Simulation summary

At the PBEsol on r2SCAN+rVV10 geometries level, I41/amd TiO$_2$ (anatase) as a freestanding (101) slab 6 cation layers thick (2×1 cell, bare, doped with 1 Ge for Ti per 39 Å² cell, dopants in the second cation layer) (remark: not checked against measurements) shows a solution energy (taking up rutile GeO2 and giving off rutile TiO2) of 0.301 eV per Ge and a change on doping in the vacuum-level step (face near the dopants minus far face) of -0.03 eV.